1. CoCrF6 [P21/c], transition: Néel: r2SCAN+U fit to orders, mean field mean-field T_N from exchange constants fitted to magnetic orderings 410 K
2. monoclinic NiFeVO5 [C2/c, no. 15], transition: Néel: r2SCAN fit to orders, mean field mean-field T_N from exchange constants fitted to magnetic orderings 648 K
3. layered Li2MnO3 [C2/m, no. 12], transition: Néel: r2SCAN+U fit to orders, mean field mean-field T_N from exchange constants fitted to magnetic orderings 38 K
4. orthorhombic MgMn5As4 [Aea2, no. 41], transition: Néel: r2SCAN fit to orders mean-field T_N from exchange constants fitted to magnetic orderings 1309 K, Weiss temperature θ from a fit to spin-configuration energies -2263 K, magnon velocity vm by energy-mapping analysis 25.7 km/s